formula	space group	case	expt.	method	remark	result
ordered In0.5Al0.5N	No. 33	-	-	r2SCAN	-	shear modulus μ 90 GPa; elastic modulus 230 GPa
KTlRe2O8	No. 1	-	-	r2SCAN	-	volume 17.9 Å³ per atom
LiMgIn	No. 63	-	-	a learned potential, on a structure that the potential relaxed and DFT didn't	-	volume of the MLFF-optimized structure without DFT optimization 20.40 Å³ per atom; MLFF formation energy E_form of the MLFF-optimised structure without DFT re-optimisation -0.212 eV atom⁻¹; ΔE_MLIP vs. competing phases (MLIP-relaxed, not DFT-relaxed) 31 meV per atom
CuAu-ordered Ga0.5Al0.5As	-	-	-	r2SCAN	-	crystal density 4.48 g cm⁻³; E_compound − E_competing phases 4 meV per atom; E_coh per atom 3.58 eV atom⁻¹
(011)-oriented Y11Fe12C18 surface	No. 25	-	-	r2SCAN	-	surface energy σ 1.59 J/m^2
MgNiO3	R-3	-	-	r2SCAN	-	shear modulus μ 102 GPa; elastic modulus 258 GPa
PtTe4	P4/m	-	-	r2SCAN+rVV10	-	volume 28.1 Å³ per atom
TbRe4Ge2	No. 65	-	-	r2SCAN	-	relative spread of the superconducting gap Δ_k across the Fermi surface in r2SCAN 74 %; ξ_0 (clean limit, r2SCAN) 47 nm; intrinsic London penetration depth 74 nm; electron–phonon coupling constant times mean square phonon energy in r2SCAN 197 meV²; α²F-weighted log-average phonon energy from r2SCAN 11.6 meV
MgO	Fm-3m	temperature: 300	thermal conductivity = 42 W/(m K) (ceramic, 293 K, commercial material)	PBEsol	-	lattice thermal conductivity κ_l parallel to c at T = 300 K from Boltzmann transport calculations with the PBEsol functional 53.64 W m⁻¹ K⁻¹
CaHgTi2O6	No. 121	-	-	r2SCAN	-	net spin moment 0.00 μ_B/atom
Th3PaC4	No. 12	spin-orbit: if heavy	-	Ziman's formula (on r2SCAN's electron-phonon coupling, with PBEsol's spin-orbit correction)	-	relative increase in electron-phonon resistivity with temperature at 300 K in r²SCAN (spin-orbit correction included, if any) 0.410 % per K
(100)-oriented Ca6Pb2ON surface	No. 225	-	-	r2SCAN	-	surface energy σ 0.90 J/m^2
NaCa3Zr4N8	R-3m	-	-	r2SCAN	the magnetic order is undecided	net spin moment 0.05 μ_B/atom
Ba3MgNb2O9	P-3m1	-	-	r2SCAN	-	shear modulus μ 88 GPa; elastic modulus 218 GPa
Zr2Co2GeTe	No. 160	-	-	r2SCAN	-	calculated E_gap 1.18 eV
Mg8Cu8GaSn7	No. 216	-	-	r2SCAN	-	compression modulus 73 GPa
BiCoSe	No. 198	-	-	r2SCAN+rVV10	-	volume 18.9 Å³ per atom
YTe2	No. 12	-	-	r2SCAN	-	crystal density 5.38 g cm⁻³; E_compound − E_competing phases 53 meV per atom; E_coh per atom 4.25 eV atom⁻¹
HfPo2Te3	No. 63	-	-	vdW-DF-cx	-	crystal density 7.99 g cm⁻³; E_compound − E_competing phases 45 meV per atom; density of states at the Fermi energy 0.13 per eV per atom
Bi7Ga2O11	No. 39	-	-	r2SCAN+rVV10	-	heat of formation -1.36 eV atom⁻¹
CoNi6Pd	No. 225	-	-	r2SCAN	-	heat of formation 0.03 eV atom⁻¹
Sb2Te3	C2/m	(401) surface	-	r2SCAN+rVV10	-	surface energy σ 0.24 J/m^2
AgAlSe2	No. 19	-	-	r2SCAN+rVV10	-	compression modulus 45 GPa
GaSbO4	No. 65	-	GaSbO4 (tetragonal, P42/mnm): density = 6.57 g/cm³	r2SCAN	-	crystal density 6.56 g cm⁻³; E_coh per atom 4.59 eV atom⁻¹